Computed values

Q: What does r2SCAN meta-GGA give for the perfect a/2⟨110⟩ edge dislocation with a ⟨110⟩ line on {001} in AlSb (F-43m, #216) (Burgers vector 1/2⟨110⟩, line along ⟨110⟩, glide plane (001), core structure: 5/7 ring, dipole array with cores 22 Å apart) (remark: the same calculation in HSE06 missed its lab check; the crystal between the cell's cores is strongly sheared)?
A: The HOMO position above bulk Ev, both cores considered, bulk bandgap 1.52 eV is 0.34 eV and the energy of the lowest empty state with respect to the top of the bulk valence band, taken over both cores, at a bulk energy gap of 1.52 eV is 0.95 eV.